| Crystal | Symmetry | System | Theory | Result |
|---|---|---|---|---|
| ordered Ag$_2$ZnIn$_{0.5}$Ga$_{0.5}$ | Cmmm | - | PBEsol+D3 | density of electronic states g(E) within roughly 0.4 eV on either side of the Fermi level 0.296 states/eV per atom |
| NbWIrO9 | P3m1 | - | optB86b-vdW | density of electronic states g(E) within roughly 0.4 eV on either side of the Fermi level 0.357 states/eV per atom |
| VAuAl | Cmcm | - | r2SCAN+D3(BJ)-ATM | density of electronic states g(E) within roughly 0.4 eV on either side of the Fermi level 0.528 states/eV per atom; electron spin polarization in an energy window around E$_F$ 41.86 %; largest on-site spin moment 2.402 μB |
| Ti6HfSiC4 | P-6m2 | - | r2SCAN+rVV10+SOC | density of electronic states g(E) within roughly 0.4 eV on either side of the Fermi level 0.430 states/eV per atom |
| Ni$_4$OSe$_3$ | I-42m | - | r2SCAN+rVV10 | density of electronic states g(E) within roughly 0.4 eV on either side of the Fermi level 0.797 states/eV per atom |
| HfIr2Ga | Fmmm | - | LDA | density of electronic states g(E) within roughly 0.4 eV on either side of the Fermi level 0.234 states/eV per atom |
| PdSn$_3$Sr | Fmm2 | - | LAK | density of electronic states g(E) within roughly 0.4 eV on either side of the Fermi level 0.319 states/eV per atom |
| CZr$_2$ | C2/m | - | LDA | density of electronic states g(E) within roughly 0.4 eV on either side of the Fermi level 0.599 states/eV per atom |
| AlC$_2$Nb$_2$Ti | P6$_3$/mmc | - | r2SCAN | density of electronic states g(E) within roughly 0.4 eV on either side of the Fermi level 0.290 states/eV per atom |
| Zr8Sn3Ge | P422 | - | HSE06 | density of electronic states g(E) within roughly 0.4 eV on either side of the Fermi level 0.359 states/eV per atom; G$_H$ 79.19 GPa; E$_{Hill}$ 192.8 GPa; elastic stiffness constant C$_{11}$ 200.7 GPa; elastic stiffness constant C$_{12}$ 71.35 GPa; elastic stiffness constant C$_{13}$ 62.37 GPa |
| ordered SrZn$_2$Al$_{0.5}$In$_{0.5}$Si | C2 | - | r2SCAN | density of electronic states g(E) within roughly 0.4 eV on either side of the Fermi level 0.220 states/eV per atom; G$_H$ 48.91 GPa; E$_{Hill}$ 116.8 GPa; highest Γ-point phonon frequency of the simulation cell 329.1 1/cm; energy of mixing ΔE$_{mix}$ (reference states: SrZn$_2$AlSi and SrZn$_2$InSi, both in space group Imm2) 0.702 meV atom⁻¹; ν$_H$ 0.194 |
| PtSe$_8$SnZr$_2$ | P3m1 | under biaxial strain of +3% in the (0001) plane | rVV10 | density of electronic states g(E) within roughly 0.4 eV on either side of the Fermi level 0.228 states/eV per atom; E(ε) − E(0) 16.63 meV atom⁻¹; mean in-plane stress (negative in compression) 3.376 GPa |